Compound; System; Theory; Remark; Molecular adsorption energy (negative if bound) [eV]
amorphous Si3N4 with 4.3 NH2 and 4.3 NH per nm², carrying the product of N-H* + Ru(EtCp)2 → N-Ru(EtCp)* + EtCpH; H2 adsorbed, 1.16 nm² periodic slab model; HSE06-D3(BJ)//r2SCAN+rVV10; "not checked against measurements; one patch of a glass that a learned potential made; the precursor's own reaction is doubtful; the slab has a lower form"; -0.14
amorphous HfO2 surface bearing 6.7 OH groups per nm²; "(cyclopentadienyl)tris(dimethylamido)hafnium adsorbed on a full inhibitor layer of (dimethylamino)trimethylsilane (bound by SiMe3(NMe2) + H* → SiC3H9* + C2H7N; 2.5 per nm²), 1.19 nm² periodic slab model"; ωB97M-V//r2SCAN+rVV10; "not checked against measurements; one patch of a glass that a learned potential made"; -1.02
methylated amorphous SiO2 (a model of SiOCH), with 2.8 Si-CH3 and 1.4 OH per nm²; "RuO4 adsorbed on a full inhibitor layer of butylphosphonic acid (bound by BuPO3H2 + OH* → PC4H10O3* + H2O; 0.7 per nm²), 1.45 nm² cell"; HSE06-D3(BJ)//r2SCAN+rVV10; "not checked against measurements; one patch of a glass that a learned potential made; the slab may have a lower form"; -0.48
amorphous Al2O3 surface bearing 7.2 OH groups per nm²; "Mo(CO)6 adsorbed on a full inhibitor layer of methanesulfonic acid (bound by MeSO3H + OH* → CH3SO3* + H2O; 3.6 per nm²), less one molecule per cell,, 1.11 nm² periodic slab model"; r2SCAN+rVV10; "not checked against measurements; one patch of a glass that a learned potential made; the slab has a lower form"; -0.75
bare W(110) surface; "bis(ethylcyclopentadienyl)ruthenium adsorbed on a full inhibitor layer of butylphosphonic acid (bound by BuPO3H2 → PC4H10O3* + ½ H2; 5.4 per nm²), less one molecule per cell,, 1.48 nm² periodic slab model"; optB88-vdW//r2SCAN+rVV10; "not checked against measurements; the reference layer relaxed to a lower form"; -0.76
bare Ru(0001); "H2 adsorbed on a full inhibitor layer of acetic acid (bound by AcOH → C2H3O2* + ½ H2; 7.6 per nm²), 1.57 nm² cell"; RPBE//r2SCAN+rVV10; "r2SCAN+rVV10 missed its lab check on layers' densities and losses; includes a rearrangement of the surface"; 0.63
bare Mo(110) surface; methanesulfonic acid adsorbed, 1.12 nm² periodic slab model; r2SCAN+rVV10; a lower, reacted state exists; -1.19
bare TiN(100); "tricarbonyl(trimethylenemethane)ruthenium adsorbed on a full inhibitor layer of pyrrole (bound by pyrrole → C4H4N* + ½ H2; 3.9 per nm²), less one molecule per cell,, 1.78 nm² cell"; optB88-vdW//r2SCAN+rVV10; "not checked against measurements; the inhibitors move aside, over an unknown barrier"; -1.19